{"formula": "YRu3AlSn", "sg": "P-6m2", "case": "Cd substituting for Al, 1 in 6", "xc": "DFT (r2SCAN)", "length of lattice vector a [Å]": 5.581, "lattice constant c [Å]": 4.072, "doped-site bond distance d_avg, averaged over the 6 nearest neighbours [Å]": 2.655, "change in average atomic volume [%]": 0.884}
{"formula": "Ca2Pt4SnSi3", "sg": "P-4m2, tetragonal", "xc": "DFT (r2SCAN)", "length of lattice vector a [Å]": 4.281, "lattice constant c [Å]": 10.13}
{"formula": "ferroelectric LiNbO3", "sg": "R3c, rhombohedral", "case": "B dopant on a Li site, 1 in every 8 substituted", "xc": "DFT (r2SCAN)", "length of lattice vector a [Å]": 5.076, "lattice constant c [Å]": 14.02, "doped-site bond distance d_avg, averaged over the 6 nearest neighbours [Å]": 2.158, "change in average atomic volume [%]": -1.466}
{"formula": "famatinite-type Cu3AsSe4", "case": "P dopant on a Cu site (site 2 of 2), 1 in every 12 substituted", "xc": "DFT (r2SCAN)", "length of lattice vector a [Å]": 5.537, "lattice constant c [Å]": 11.45, "doped-site bond distance d_avg, averaged over the 4 nearest neighbours [Å]": 2.270, "change in average atomic volume [%]": 2.498}
{"formula": "HgCoC4N4S4", "sg": "I-4", "observed": "a = 11.11, c = 4.38 Å", "xc": "DFT (r2SCAN)", "length of lattice vector a [Å]": 11.10, "lattice constant c [Å]": 4.588}
{"formula": "HfZr3MoC5", "sg": "Cm, monoclinic", "xc": "DFT (r2SCAN)", "length of lattice vector a [Å]": 5.662, "b-axis lattice constant [Å]": 9.807, "lattice constant c [Å]": 13.46}
{"formula": "LaY2Ni4Zn2", "sg": "C2/m, monoclinic", "case": "Sc dopant on an Y site, 1 in every 8 substituted", "xc": "DFT (r2SCAN)", "length of lattice vector a [Å]": 9.705, "b-axis lattice constant [Å]": 4.141, "lattice constant c [Å]": 8.092, "doped-site bond distance d_avg, averaged over the 13 nearest neighbours [Å]": 3.041, "change in average atomic volume [%]": -1.002}
{"formula": "Ag3SbTe4", "sg": "Pmn21", "case": "Hf substituting for Sb, 1 in 4", "xc": "DFT (r2SCAN)", "length of lattice vector a [Å]": 8.972, "b-axis lattice constant [Å]": 7.826, "lattice constant c [Å]": 7.521, "doped-site bond distance d_avg, averaged over the 4 nearest neighbours [Å]": 2.738, "change in average atomic volume [%]": -0.519}
{"formula": "CdZn6Te7", "sg": "R3m", "xc": "DFT (PBEsol)", "length of lattice vector a [Å]": 4.327, "lattice constant c [Å]": 74.47}
{"formula": "Sr2ZrPbO6", "sg": "P21/c", "case": "La substituting for Zr, 1 in 4", "xc": "DFT (r2SCAN)", "length of lattice vector a [Å]": 5.877, "b-axis lattice constant [Å]": 5.990, "lattice constant c [Å]": 10.23, "doped-site bond distance d_avg, averaged over the 6 nearest neighbours [Å]": 2.314, "change in average atomic volume [%]": 3.316}
{"formula": "La2YScO6", "sg": "R3", "case": "Ba substituting for La (site 2 of 2), 1 in 6", "xc": "DFT (r2SCAN)", "length of lattice vector a [Å]": 5.961, "lattice constant c [Å]": 15.02, "doped-site bond distance d_avg, averaged over the 6 nearest neighbours [Å]": 2.660, "change in average atomic volume [%]": 1.718}
{"formula": "La2Hf3O9", "sg": "I23", "case": "Sc substituting for Hf, 1 in 6", "xc": "DFT (r2SCAN)", "length of lattice vector a [Å]": 9.382, "doped-site bond distance d_avg, averaged over the 6 nearest neighbours [Å]": 2.099, "change in average atomic volume [%]": -0.915}